Mg4VO5 in C2/m, element: V by PBEsol+U+V -> average Hubbard interaction ⟨U⟩ by the linear-response (LR) method 5.97 eV, linear-response inter-site V averaged over the ligands 0.87 eV, d character of the VBM (PBEsol+U+V) 69 %
β-manganese pyrovanadate in C2/m, no. 12, element: Mn by PBEsol+U+V -> average Hubbard interaction ⟨U⟩ by the linear-response (LR) method 7.26 eV, linear-response inter-site V averaged over the ligands 1.14 eV, d character of the VBM (PBEsol+U+V) 24 %